amorphous Ga-Zn oxide (Ga:Zn = 1:2), Zn atom (bonded to 4 O; 2.42 Å from the defect) at interstitial H (charge -1; as a hydroxyl; nearest metals Zn at 2.4 Å, Zn at 2.4 Å, Zn at 2.7 Å, Zn at 2.9 Å and Ga at 3.3 Å)
functional: r2SCAN
remark: such values missed their lab check; a learned potential made the glass; metals trap two of the electrons, and in HSE06 such forms are almost never as stable as charge +1; includes a lasting rearrangement of the glass
quadrupole coupling C_Q of ⁶⁷Zn: 16.9 MHz
field-gradient asymmetry η: 0.27

amorphous In-Zn oxide (In:Zn = 1:5), Zn atom (bonded to 5 O at 1.97 to 2.33 Å), defect-free, quenched sample 3
functional: HSE06 on r²SCAN geometries
remark: such values missed their lab check; a learned potential made the glass
quadrupole coupling C_Q of ⁶⁷Zn: 32.6 MHz

amorphous Ga-Zn-O with Ga:Zn = 2:1, Zn atom (bonded to 5 O; 3.91 Å from the defect) at interstitial H (charge -1; as H on metal; nearest metals Ga at 1.6 Å, Ga at 2.5 Å, Ga at 2.9 Å, Ga at 3.0 Å and Ga at 3.2 Å)
functional: r2SCAN
remark: such values missed their lab check; a learned potential made the glass; usually not the lowest form at this charge
quadrupole coupling C_Q of ⁶⁷Zn: 16.6 MHz
field-gradient asymmetry η: 0.52

amorphous Ga-Zn-O with Ga:Zn = 1:1, Zn atom (bonded to 4 O at 1.93 to 2.03 Å) (the lower in coupling of 2 such), quenched, defect-free, sample ID 4
functional: r2SCAN
remark: such values missed their lab check; a learned potential made the glass; the sign means little, as η is near 1
quadrupole coupling C_Q of ⁶⁷Zn: 15.6 MHz
field-gradient asymmetry η: 0.91